Simulation summary

Within LDA on r2SCAN+rVV10 geometries, a freestanding (110)-oriented rutile SnO2 (P42/mnm) film 4 cation layers thick (2×1 supercell, 2 NH3 adsorbed on each surface per 43 Å² cell) (remark: not checked against measurements; sensitive to the arrangement of H) is found to have a magnitude of the difference between its faces' vacuum levels of 0.00 eV.

a vacuum-separated Hf0.5Zr0.5O2 (110) slab containing 8 cation layers and constructed from the monoclinic structure (space group P21/c) (hafnium and zirconium occupying alternate planes, 3 NH3 added to each face of the 38 Å² cell) was studied in PBEsol on r2SCAN+rVV10 geometries (remark: not checked against measurements; some molecules are loosely bound and turn easily; sensitive to the arrangement of H), where its magnitude of the difference between its faces' vacuum levels equals 0.04 eV.

Within r2SCAN+rVV10, a freestanding (010)-oriented antipolar Pbca ZrO2 thin film with a thickness of 6 cation layers (planes indexed using lattice constants 10.1, 5.3, 5.1 Å, after adsorption of 2 HF on each face of the 51 Å² cell) (remark: not checked against measurements; sensitive to the arrangement of H) is found to have a magnitude of the difference between its faces' vacuum levels of 0.01 eV.